First-principles data

- K2NiF4-type Ca2SiO4, biaxially strained by +2% in the (110) plane: HSE06@PBE calculated smallest valence-to-conduction band gap at the same k-point 7.093 eV
- Pb2SSe (P4/nmm), under 1.5 GPa pressure: rVV10 V/N 28 Å^3/atom
- Ba2CdO3 (C2/c): GGA-PBEsol mean distance d_avg of the 4 nearest atoms from the Cd site 2.183 Å
- Bi4NO4Br (C2/m), -4.5% uniaxial strain parallel to [010]: GGA-PBEsol strain-induced change in total energy 15.08 meV atom⁻¹, σ_uniaxial (tensile > 0) -5.957 GPa
- AlB3N3As (P3m1): r2SCAN+rVV10 DOS near EF (about ±0.2 eV) 0.198 states/eV per atom
- ZrTaNb4N6 (P3m1), at 15 GPa: PET-OMAD-S (machine-learned potential) V/N 10 Å^3/atom
- ZrMn6Ga2Sn4 (P6/mmm): GGA-PBE max. atomic spin moment ms 2.470 μB
- GaAlNAs (P3m1), (0001) plane strained biaxially by -3%, remaining dimensions unchanged: LDA calculated band gap 0.0 eV
- Ca3NF3 (Pm-3m): HSE06@PBE calculated band gap 3.4 eV
- TiWCP (R3m), (10-10) plane strained biaxially by +3.6%, remaining dimensions unchanged: GGA-PBEsol nearest-neighbor distance averaged over all atoms 2.231 Å, shortest center-to-vertex distance in the Ti coordination polyhedron 2.111 Å, distance from Ti to its farthest first-shell neighbor 2.142 Å
- Ti2CuAl (P4/mmm), +5.4% [001]/[110] shear strain: r²SCAN DOS near EF (about ±0.2 eV) 0.933 states/eV per atom, strain-induced change in total energy 13.88 meV atom⁻¹, shear stress component 5.340 GPa
- 1T-TaSe2 (P-3m1), -1.5% biaxial strain in the (0001) plane: LDA minimum optical phonon frequency ω_min at the Γ point (imaginary modes negative) 158.3 cm⁻¹